Computed values

Crystal & Case & Method & Remark & Segregation energy from an interstitial site in bulk IrAl (negative if bound) (most stable site) [eV] \\
\hline
N in an interstitial site of the Σ3 (112)[1-10] symmetrical tilt boundary in CsCl-structured IrAl & areal solute density 1/0.88 nm⁻² & r2SCAN meta-GGA & not checked against measurements & -1.93 \\